Computed values

Calculations on gaseous WCl5(NMe3)⁻ (triplet, anion of: pentachloro(trimethylamine)tungsten) with B2GP-PLYP-D3(BJ)//ωB97X-D3(BJ) (remark: the singlet is spin-contaminated, so the true gap is probably about twice this) yield a singlet–triplet splitting ΔEST (singlet minus triplet, no ZPE) of 0.34 eV. Calculations on gaseous Ru(CO)2(tBu-dad) (name: dicarbonyl(1,4-di-tert-butyl-1,4-diazabutadiene)ruthenium) with PBE0-D3(BJ)//ωB97X-D3(BJ) (remark: the singlet is spin-contaminated, so the true gap is probably about twice this; a ground state's spin is unsure) yield a singlet–triplet splitting ΔEST (singlet minus triplet, no ZPE) of 0.03 eV. With ωB97M-V//ωB97X-D3(BJ), we obtain for gaseous MnCp(CO)(PH3) (name: carbonyl(cyclopentadienyl)(phosphine)manganese) (remark: the singlet is spin-contaminated, so the true gap may differ much; a ground state's spin is unsure) a singlet–triplet splitting ΔEST (singlet minus triplet, no ZPE) of 0.35 eV. With r2SCAN-D4//ωB97X-D3(BJ), we obtain for gaseous NiH(dmamp) (name: (1-dimethylamino-2-methyl-2-propoxo)hydridonickel) (remark: the singlet is spin-contaminated, so the true gap may differ much) a singlet–triplet splitting ΔEST (singlet minus triplet, no ZPE) of 0.38 eV.